{"compound": "Hf₂Eu₂O₅S₂", "space_group": "#139", "method": "PBEsol", "PBEsol bandgap without the f bands for the valence state in the Hubbard-I approximation [eV]": 2.5}
{"compound": "EuK₂IO₆", "space_group": "#225", "method": "PBEsol", "PBEsol bandgap without the f bands for the valence state in the Hubbard-I approximation [eV]": 2.3}
{"compound": "Au₂SmGe₂", "space_group": "#139", "method": "PBEsol", "PBEsol bandgap without the f bands for the valence state in the Hubbard-I approximation [eV]": 0.0}
{"compound": "Tm₂Ba₃O₆", "space_group": "#167", "method": "PBEsol", "PBEsol bandgap without the f bands for the valence state in the Hubbard-I approximation [eV]": 3.4}
{"compound": "PdUAs", "space_group": "#194", "method": "PBEsol", "PBEsol bandgap without the f bands for the valence state in the Hubbard-I approximation [eV]": 0.0}
{"compound": "EuCO₃", "space_group": "#160", "method": "PBEsol", "PBEsol bandgap without the f bands for the valence state in the Hubbard-I approximation [eV]": 4.3}
{"compound": "Bi₃Yb₄", "space_group": "#220", "method": "PBEsol", "PBEsol bandgap without the f bands for the valence state in the Hubbard-I approximation [eV]": 0.0}